Simulation summary

Within r2SCAN+rVV10, ZrO$_{2}$ in the tetragonal P42/nmc phase with 6.25% aluminum and 6.25% tantalum substitution on the cation sublattice (σ = 0, single SQS configuration, Zr$_{28}$Al$_{2}$Ta$_{2}$O$_{64}$) (remark: the tetragonal cell is distorted, and is tetragonal only on average; the cell is held, and may deform if free) is found to have an effective frequency of the polar lattice vibrations of 203 cm-1.

Within r2SCAN+rVV10, tetragonal P42/nmc HfO$_{2}$ with Pr substituting 12.5% of the cation sites and charge-compensating vacancies on 3.12% of the O sites (σ = 0, single SQS configuration, Hf$_{28}$Pr$_{4}$O$_{62}$) (remark: the tetragonal cell is distorted, and is tetragonal only on average; the cell is held, and may deform if free) is found to have an effective frequency of the polar lattice vibrations of 180 cm-1.

tetragonal (P42/nmc) Hf$_{0.5}$Zr$_{0.5}$O$_{2}$ co-doped with La on 3.12% and Y on 3.12% of the cation sites, with compensating vacancies on 1.56% of the O sites (σ = 0, single SQS configuration, Hf$_{15}$Zr$_{15}$LaYO$_{63}$) was studied in r2SCAN+rVV10 (remark: the tetragonal cell is distorted, and is tetragonal only on average; the cell is held, and may deform if free), where its effective frequency of the polar lattice vibrations equals 206 cm-1.

Within r2SCAN+rVV10, tetragonal HfO$_{2}$:Si (P42/nmc, Si at 12.5% of cations) (σ = 0, single SQS configuration, Hf$_{28}$Si$_{4}$O$_{64}$) (remark: the tetragonal cell is distorted, and is tetragonal only on average; the cell is held, and may deform if free) is found to have an effective frequency of the polar lattice vibrations of 271 cm-1.

wurtzite GaN alloyed with Li and Nb at 12.5% and 12.5% of the cation sites, respectively (σ = 0, single SQS configuration, Ga$_{36}$Li$_{6}$Nb$_{6}$N$_{48}$) was studied in r2SCAN+rVV10 (remark: the gap is narrow, which makes responses unsure), where its effective polar phonon frequency for E ⊥ c equals 497 cm-1 and its effective polar-mode frequency along the c-axis equals 287 cm-1.

Within r2SCAN+rVV10, La,Ge-codoped polar orthorhombic (Pca2_1) HfO$_{2}$ with La on 12.5% and Ge on 6.25% of the cation sites and compensating vacancies on 3.12% of the O sites (σ = 0, single SQS configuration, Hf$_{26}$La$_{4}$Ge$_{2}$O$_{62}$) (remark: the polar phase is strongly distorted; the cell is held, and may deform if free) is found to have an effective frequency of the polar lattice vibrations of 271 cm-1.

Within r2SCAN+rVV10, tetragonal (P42/nmc) Hf0.5Zr0.5O2 with S on 3.12% of the anion sites (σ = 0, single SQS configuration, Hf$_{16}$Zr$_{16}$O$_{62}$S$_{2}$) (remark: the tetragonal cell is distorted, and is tetragonal only on average; the cell is held, and may deform if free) is found to have an effective frequency of the polar lattice vibrations of 193 cm-1.

Hf$_{0.5}$Zr$_{0.5}$O$_{2}$ in the tetragonal P42/nmc phase with 3.12% germanium and 3.12% titanium substitution on the cation sublattice (σ = 0, single SQS configuration, Hf$_{15}$Zr$_{15}$GeTiO$_{64}$) was studied in r2SCAN+rVV10 (remark: the cell is held, and may deform if free), where its effective frequency of the polar lattice vibrations equals 176 cm-1.

tetragonal P42/nmc Hf$_{0.5}$Zr$_{0.5}$O$_{2}$ with Pb substituting 3.12% of the cation sites and charge-compensating vacancies on 1.56% of the O sites (σ = 0, single SQS configuration, Zr$_{16}$Hf$_{15}$PbO$_{63}$) was studied in r2SCAN+rVV10 (remark: the cell is held, and may deform if free), where its effective frequency of the polar lattice vibrations equals 163 cm-1.

tetragonal P42/nmc Hf$_{0.5}$Zr$_{0.5}$O$_{2}$ with Gd substituting 6.25% of the cation sites and charge-compensating vacancies on 1.56% of the O sites (σ = 0, single SQS configuration, Hf$_{15}$Zr$_{15}$Gd$_{2}$O$_{63}$) was studied in r2SCAN+rVV10 (remark: the tetragonal cell is distorted, and is tetragonal only on average; the cell is held, and may deform if free; the atoms moved further after the cell was relaxed, which leaves some stress), where its effective frequency of the polar lattice vibrations equals 220 cm-1.

Within r2SCAN+rVV10, tetragonal P42/nmc Hf$_{0.5}$Zr$_{0.5}$O$_{2}$ with Nd substituting 18.8% of the cation sites and charge-compensating vacancies on 4.69% of the O sites (σ = 0, single SQS configuration, Hf$_{13}$Zr$_{13}$Nd$_{6}$O$_{61}$) (remark: the tetragonal cell is distorted, and is tetragonal only on average; the cell is held, and may deform if free; nearer to cubic than to tetragonal) is found to have an effective frequency of the polar lattice vibrations of 237 cm-1.

La-doped t-Hf$_{0.5}$Zr$_{0.5}$O$_{2}$ (P42/nmc) with 6.25% cation substitution, 1.56% charge-compensating and 1.56% uncompensated O vacancies per O site (σ = 0, single SQS configuration, Hf$_{15}$Zr$_{15}$La$_{2}$O$_{62}$) was studied in r2SCAN+rVV10 (remark: the tetragonal cell is distorted, and is tetragonal only on average; the cell is held, and may deform if free), where its effective frequency of the polar lattice vibrations equals 116 cm-1.

Within r2SCAN+rVV10, wurtzite AlN alloyed with La at 25% of cation sites, with La filling contiguous (0001) planes in turn (σ = 0, Al$_{36}$La$_{12}$N$_{48}$ supercell) (remark: the cell is held, and may deform if free) is found to have an effective polar phonon frequency for E ⊥ c of 479 cm-1 and an effective polar-mode frequency along the c-axis of 472 cm-1.

Within r2SCAN+rVV10, tetragonal (P42/nmc) ZrO2 with Gd on 12.5% of the cation sites and compensating vacancies on 3.12% of the O sites (stress-free, one quasi-random Zr28Gd4O62 cell) (remark: the cell is held, and may deform if free) is found to have an effective frequency of the polar lattice vibrations of 237 cm-1.

Within r2SCAN+rVV10, tetragonal P42/nmc Hf$_{0.5}$Zr$_{0.5}$O$_{2}$ with Ga substituting 6.25% of the cation sites and charge-compensating vacancies on 1.56% of the O sites (lattice-matched to the polar phase's (111) plane under -2% biaxial strain, own minimum-energy orientation, cation disorder from a single Hf$_{15}$Zr$_{15}$Ga$_{2}$O$_{63}$ SQS) (remark: the tetragonal cell is distorted, and is tetragonal only on average; the cell is held, and may deform if free) is found to have an effective frequency of the polar lattice vibrations of 234 cm-1.

tetragonal P42/nmc HfO$_{2}$ with Er substituting 18.8% of the cation sites and charge-compensating vacancies on 4.69% of the O sites (σ = 0, single SQS configuration, Hf$_{26}$Er$_{6}$O$_{61}$) was studied in r2SCAN+rVV10 (remark: the tetragonal cell is distorted, and is tetragonal only on average; the cell is held, and may deform if free; nearer to cubic than to tetragonal), where its effective frequency of the polar lattice vibrations equals 212 cm-1.

HfO$_{2}$ in the tetragonal P42/nmc phase with 3.12% indium and 3.12% tantalum substitution on the cation sublattice (σ = 0, single SQS configuration, Hf$_{30}$InTaO$_{64}$) was studied in r2SCAN+rVV10 (remark: the cell is held, and may deform if free), where its effective frequency of the polar lattice vibrations equals 119 cm-1.

tetragonal P42/nmc Hf$_{0.5}$Zr$_{0.5}$O$_{2}$ with Al substituting 6.25% of the cation sites and charge-compensating vacancies on 1.56% of the O sites (σ = 0, single SQS configuration, Hf$_{15}$Zr$_{15}$Al$_{2}$O$_{63}$) was studied in r2SCAN+rVV10 (remark: the tetragonal cell is distorted, and is tetragonal only on average; the cell is held, and may deform if free), where its effective frequency of the polar lattice vibrations equals 201 cm-1.